Simulation summary

ordered GeSe0.75S0.25 in P-1, iodine at the sulfur position, alloy with ordered site occupancies | r2SCAN+rVV10 | Q_Bader(I), q = +1: -0.34 e